ωB97M-V/SMD//B3LYP-D4 run on second transition state in the aqueous cleavage of the Hf-O bond of Hf(OSiH3)2(OH)-OSiH3 (a cluster model of a silicate of Hf) by HF2⁻, 3 further explicit waters, etchant at 1 mol/L, a path on which the metal first binds the new group; at this point: Hf-F forms finished: Hf-O Wiberg bond order (bond to the leaving group) = 0.75, q_IAO(central Hf) = 1.72 e, partial charge on the leaving oxygen from intrinsic atomic orbital analysis = -0.95 e, WBI(Hf–F, forming) = 0.13
ωB97M-V/SMD//B3LYP-D4 run on third intermediate in the aqueous cleavage of the Hf-O bond of Hf(OH)2F-OHf(OH)3 (a cluster model of HfO2) by H2O2 (keeping its O-O bond), 3 further explicit waters, etchant at 1 mol/L, a path on which the metal first binds the new group; at this point: with the bond whole and a new group other than water on the metal finished: Hf-O Wiberg bond order (bond to the leaving group) = 0.46, partial charge on the leaving oxygen from intrinsic atomic orbital analysis = -0.82 e
ωB97M-V/SMD//B3LYP-D4 run on transition state in the aqueous cleavage of the Hf-O bond of Hf(OH)3-OAl(OH)2(H2O) (a cluster model of doped or mixed HfO2) by OH⁻, 3 further explicit waters, etchant at 1 mol/L, hydrolysis; at this point: Hf-O breaks finished: Hf-O Wiberg bond order (bond to the leaving group) = 0.13
ωB97M-V/SMD//B3LYP-D4 run on first transition structure for scission of the Hf-O bond of Hf(OH)₃-OHf(OH)₃, a molecular model of HfO₂, by the F⁻ ion in water, 6 further explicit waters, etchant at 1 mol/L, a path on which the metal first binds the new group; at this point: Hf-F forms finished: Hf-O Wiberg bond order (bond to the leaving group) = 0.42, q_IAO(central Hf) = 1.70 e, partial charge on the leaving oxygen from intrinsic atomic orbital analysis = -0.82 e, WBI(Hf–F, forming) = 0.11